Computed values

According to HSE06, the Al-Sc pair (AlZr–ScZr) in monoclinic zirconium(IV) oxide (remark: shallow levels aren't counted) has a min. stable charge state of -2 e.
According to HSE06, the Al-Mg pair (AlHf–MgHf) in HfZrO4 (hafnium zirconate) (space group Pc, No. 7) (ordered alloy) (remark: shallow levels aren't counted) has a min. stable charge state of -3 e.
At the HSE06 level, the S-vacancy pair (SO–VO) in m-hafnium(IV) oxide (remark: a level of S_O–v_O may be missing; shallow levels aren't counted) shows a min. stable charge state of -2 e.
At the HSE06 level, La on Al's site next to interstitial H in alpha-Al2O3 (space group R-3c) (remark: shallow levels aren't counted) shows a min. stable charge state of -1 e.